Simulation summary

MnFe₂PdB₂ (Cmm2, no. 35), +2% biaxial strain in the (100) plane / DFT (PBEsol) (remark: doubtful) / E(ε) − E(0) 10.10 meV/atom